First-principles data

With PBE, we obtain for Sc₃OsC₄ (space group Immm) a density of 6.67 g/cm³, an energy above competing phases of -1 meV/atom, a cohesive energy of 6.97 eV/atom and a states at Fermi level of 0.32 per eV per atom.
Calculations on Tl2HgGeSe4 (space group I-42m) with r2SCAN+rVV10 yield a density of 7.66 g/cm³, an energy above competing phases of -14 meV/atom and a cohesive energy of 2.94 eV/atom. Measurements on Tl2HgGeSe4 (I-42m) find a density of 7.716 g/cm³ (tetragonal, calculated from X-ray cell).